Computed values

A (10-10)-cut slab of TiCoGe (thickness t ≈ 10 Å (ordered-cell indices)) was studied in LDA, where its work function equals 5.00 eV.